NaAg3ZrSe2S2 [#35] was studied in BLYP, where its hole mass (harmonic mean over directions) equals 0.776 m_e, its shear modulus (Hill average) equals 11.83 GPa, its Young's modulus (Hill average) equals 30.56 GPa, its highest zone-centre vibration of the computed cell equals 335.1 cm⁻¹, its Poisson's ratio (Hill average) equals 0.292 and its longitudinal speed of sound in a polycrystal equals 3.104 km/s.
In3GaSe3S [#26] was studied in r2SCAN-L, where its hole mass (harmonic mean over directions) equals 0.330 m_e.
Within LAK, SnGeSeTe [#160] (remark: doubtful) is found to have a hole mass (harmonic mean over directions) of 0.179 m_e.
SrBi2HfS6 [#146] was studied in PBEsol, where its hole mass (harmonic mean over directions) equals 0.595 m_e.
Within PBEsol, SrSn2Te3 [#71] is found to have a hole mass (harmonic mean over directions) of 0.124 m_e, a shear modulus (Hill average) of 22.26 GPa, a Young's modulus (Hill average) of 56.84 GPa, a Poisson's ratio (Hill average) of 0.277 and a longitudinal speed of sound in a polycrystal of 3.489 km/s.
A free-standing 2D crystal of MoSSe [#160] (layer number N = 1) was studied in r2SCAN+D3(BJ)+SOC, where its hole mass (harmonic mean over directions) equals 0.566 m_e.
ZrSnS4 [#74] was studied in mBJ, where its hole mass (harmonic mean over directions) equals 0.917 m_e.
Within optB88-vdW, Ga4AlP3As2 [#160] is found to have a hole mass (harmonic mean over directions) of 0.157 m_e.
A sheet of Sn3ZnO4 [Amm2] (3 layers) was studied in r²SCAN, where its hole mass (harmonic mean over directions) equals 1.835 m_e.
InAl4N5 [#82] was studied in MGGAC (remark: doubtful), where its hole mass (harmonic mean over directions) equals 0.688 m_e.
Within r2SCAN+rVV10, nickel dioxide (NiO2) [#186] is found to have a hole mass (harmonic mean over directions) of 3.834 m_e.
Within MS0, K2SBr3Cl3 [Fmm2] is found to have a hole mass (harmonic mean over directions) of 1.455 m_e and an energy of mixing from K2SCl6 and K2SBr6 in the Fm-3m structure of 4.883 meV/atom.
CsBeF3 [#19] was studied in r²SCAN (remark: doubtful), where its hole mass (harmonic mean over directions) equals 5.890 m_e.
Within PBEsol, Ag2HgO4 [#88] (remark: doubtful) is found to have a hole mass (harmonic mean over directions) of 2.518 m_e.
Cs4BiSbO5 [#8] was studied in PBEsol (remark: doubtful), where its hole mass (harmonic mean over directions) equals 3.586 m_e.
BaAg2SiSe2Te2 [C2] was studied in LDA, where its hole mass (harmonic mean over directions) equals 0.370 m_e.
Within r²SCAN, CdGa2GeN4 [#121] (remark: doubtful) is found to have a hole mass (harmonic mean over directions) of 0.406 m_e.
BaAgInP2 [#12] was studied in r2SCAN+D4, where its hole mass (harmonic mean over directions) equals 0.561 m_e.
Within PBEsol, Zn5Cd3S2Se4Te2 [#8] is found to have a hole mass (harmonic mean over directions) of 0.170 m_e and an energy of mixing from Cd4SSe2Te and Zn4SSe2Te in the Amm2 structure of 17.05 meV/atom.
Within r2SCAN+D3(BJ), H6InGaN2F6 [Cm] (remark: doubtful) is found to have a hole mass (harmonic mean over directions) of 4.301 m_e.
Within OFR2, Ag4BiSb3O4S4 [#107] is found to have a hole mass (harmonic mean over directions) of 0.386 m_e.
Within r²SCAN, Be6Mn8Si6O24SeS [#195] (remark: not the ground state; doubtful) is found to have a hole mass (harmonic mean over directions) of 7.222 m_e.
CsTaAs2O8 [#12] was studied in r²SCAN (remark: doubtful: two programs disagree under PBEsol), where its hole mass (harmonic mean over directions) equals 4.214 m_e.
Sr2HfZrO6 [#87] was studied in MS-B86bl (remark: doubtful), where its hole mass (harmonic mean over directions) equals 2.187 m_e.